BaNd2CuO5 [P4/mbm] was studied in hybrid DFT (HSE06) (remark: 4f levels left out), where its computed band gap equals 3.6 eV.
Within r²SCAN+D4, HgCH₃Cl [P2₁/m, monoclinic] is found to have a computed band gap of 4.1 eV.
Within r²SCAN+rVV10, TlF3 [Pnma] is found to have a computed band gap of 1.9 eV.
LiMnCl₃ [R3c, rhombohedral] was studied in r²SCAN+U, where its computed band gap equals 4.7 eV.
NaAl(SO₄)₂ [C2/m, monoclinic] was studied in GW (G0W0@r²SCAN), where its computed band gap equals 9.7 eV.
CsRb₃Cu₂P₂ [Pm, monoclinic] was studied in DFT (r2SCAN), where its computed band gap equals 1.2 eV.
Ti₃Mo₂Si₃ [P6₃/mcm, hexagonal] was studied in DFT (r2SCAN), where its computed band gap equals 0.0 eV.
BaIn₂Te₄ [I422, tetragonal] was studied in hybrid DFT (HSE06), where its computed band gap equals 1.5 eV.
Within DFT (r2SCAN), Fr₅Cu₄O₇(O₂) [P1, triclinic] is found to have a computed band gap of 0.0 eV.
Within hybrid DFT (HSE06), BaY₂MgO₅ [Immm, orthorhombic] is found to have a computed band gap of 4.5 eV.
Within DFT (r2SCAN), LiTcO₄ [Cmcm, orthorhombic] is found to have a computed band gap of 3.5 eV.
Within DFT (r2SCAN), Li₂Fe₂OSe₃ [Pc, monoclinic] is found to have a computed band gap of 1.1 eV.